{"formula": "V2CSb", "sg": "No. 194", "xc": "r²SCAN", "perceptual lightness L*": 78, "a* (CIELAB colour)": 1, "CIELAB b*": 7, "CIELAB chroma": 7}
{"formula": "W2Ru3Os3", "sg": "Pm", "xc": "r²SCAN", "perceptual lightness L*": 80, "a* (CIELAB colour)": -1, "CIELAB b*": -2, "CIELAB chroma": 2}
{"formula": "AlZr2As", "sg": "No. 38", "xc": "r²SCAN", "perceptual lightness L*": 74, "a* (CIELAB colour)": 0.00, "CIELAB b*": 4, "CIELAB chroma": 4}
{"formula": "Ga2WNb2", "sg": "No. 127", "xc": "r²SCAN", "perceptual lightness L*": 76, "a* (CIELAB colour)": -1, "CIELAB b*": 2, "CIELAB chroma": 2}
{"formula": "CuSr2S3", "sg": "No. 71", "xc": "r²SCAN", "perceptual lightness L*": 48, "a* (CIELAB colour)": -2, "CIELAB b*": -5, "CIELAB chroma": 5}
{"formula": "BiDy2O2", "sg": "No. 139", "xc": "r²SCAN", "perceptual lightness L*": 70, "a* (CIELAB colour)": 23, "CIELAB b*": 43, "CIELAB chroma": 49}
{"formula": "GaMn2Ti5", "sg": "No. 139", "xc": "r²SCAN", "perceptual lightness L*": 79, "a* (CIELAB colour)": -2, "CIELAB b*": 2, "CIELAB chroma": 2}
{"formula": "TiVZn2", "sg": "P4/mmm", "xc": "r²SCAN", "perceptual lightness L*": 78, "a* (CIELAB colour)": -1, "CIELAB b*": 1, "CIELAB chroma": 1}
{"formula": "YCoAl5", "sg": "P4/mmm", "xc": "r²SCAN", "perceptual lightness L*": 75, "a* (CIELAB colour)": 1, "CIELAB b*": -5, "CIELAB chroma": 5}
{"formula": "Pd9ZnAl2", "sg": "P4/mmm", "xc": "r²SCAN", "perceptual lightness L*": 85, "a* (CIELAB colour)": -3, "CIELAB b*": 3, "CIELAB chroma": 5}
{"formula": "LaPdZn2Ga", "sg": "Imm2", "xc": "r²SCAN", "perceptual lightness L*": 79, "a* (CIELAB colour)": 4, "CIELAB b*": 3, "CIELAB chroma": 5}
{"formula": "Ni2Sr", "sg": "No. 12", "xc": "r²SCAN", "perceptual lightness L*": 77, "a* (CIELAB colour)": 2, "CIELAB b*": 0.00, "CIELAB chroma": 2}